ZnGa2SiSb4 [I-42m, tetragonal] (temperature: 600, bands: hse06, carriers: electrons, doping: 19) was studied in phonons at Γ and the response to a field (r2SCAN+rVV10), where its static relative permittivity supplied to AMSET equals 15.6 and its effective POP energy equals 25 meV.
RbK2Na6Bi3 [P-3m1, trigonal] was studied in r2SCAN+rVV10, where its crystal density equals 4.24 g/cm^3, its energy above the convex hull of competing phases equals 0 meV per atom and its cohesive energy per atom equals 1.95 eV per atom.
Within r²SCAN, B1 indium monophosphide is found to have an RMS Fermi velocity vF,rms of 7.46 10⁵ m/s, a plasma frequency ωp along a of 6.28 eV, a b-axis plasma frequency of 6.28 eV and a c-axis plasma energy ħω_p of 6.28 eV.
Within r2SCAN's bands fitted to HSE06's (with spin-orbit coupling), divanadium pentoxide [Cc, monoclinic] (temperature: 900, bands: hse06, carriers: electrons, doping: 19) is found to have an Eg of the adopted band structure in HSE06 with spin-orbit interaction of 2.96 eV.
HgCdTe2 [I-42d, tetragonal] (temperature: 300) was studied in r²SCAN, where its κL,c(300 K) from DFT (r2SCAN) + phonon BTE equals 0.91 W/m-K.
Within r²SCAN, Y3MgO [Pm-3m, cubic] is found to have a bulk modulus B of 74 GPa.
Within r²SCAN, Na3Sc2Se3 [R-3m, rhombohedral] is found to have a formation energy from the elements of -1.35 eV per atom.
GaAlSi2As2 [Pmn21, orthorhombic] was studied in r2SCAN+rVV10, where its bulk modulus B equals 82 GPa.